Compound & Symmetry & Case & Method & Remark & ΔE relative to the P2/m ordered structure (46% unlike pairs) [meV per atom] \\
\hline
BaSr2MgTe4 & Imma & - & HSE06 & - & 0.048 \\
Sc$_4$PAsBi$_2$ & Imma & C2/m order with 62% unlike pairs & LDA & doubtful: it includes the strain energy of another functional's geometry & 48.73 \\